DFT results

compound & space group & system & theory & Bader charge of As (ground state) [e] & change in the Bader charge of As (from the perfect crystal) [e] \\
\hline
zinc-blende GaAs & F-43m & interstitial O, charge 0, atom: As with 1 O at 1.76 Å and 3 Ga at 2.43 to 2.45 Å, 1.8 Å from the defect & r2SCAN & 0.17 & 0.84 \\